First-principles data

compound  system  functional  remark  barrier height from the separately adsorbed reactants [eV]
surface reaction Ir(CH2CHCH2)(ads) + O(ads) → Ir(CH2CHCH)(ads) + OH(ads) on Ir(100)  -  r²SCAN+rVV10//rev-vdW-DF2  the same calculation in rev-vdW-DF2 missed its lab check  0.75
reaction Rh(CH2CHCHCH2)(Cp)* + O* → Rh(cyclo[CCHCHCHCH])(CH2CHCHCH2)* + OH* on Rh(111) precovered with 10.2 O per nm²  cell cross-section 1.57 nm^2  rev-vdW-DF2  this method missed its lab check on clean surfaces' barriers; an adsorbate's ring lies on the surface, and has nearly left its metal; the barrier may be too high, as the path starts above the reactants' lowest state  1.61
the reaction Mo(CH2CHCH2)Cp(CO)2* + H* → MoCp(CO)2* + CH3CHCH2* on Mo(110) precovered with 4.6 H per nm²  1.75 nm² cell  rev-vdW-DF2  this method missed its lab check on clean surfaces' barriers; a bond is so stretched that an adsorbate may be little more than its pieces; an adsorbed state may be short-lived; a lower path, on which other bonds change too, may exist; the barrier may be too low, as DFT didn't follow the whole path; DFT didn't follow the whole path  1.05